Simulation summary

* Li$_2$PdCu$_9$ in #164: DFT (r2SCAN) polycrystalline longitudinal sound velocity 4.798 km/s, polycrystalline transverse sound velocity 2.341 km/s, Debye temperature from elastic constants 343.0 K
* Mg4Te3O in P-43m: SevenNet-0 (machine-learned potential) polycrystalline longitudinal sound velocity 4.100 km/s, polycrystalline transverse sound velocity 1.853 km/s, Debye temperature from elastic constants 206.1 K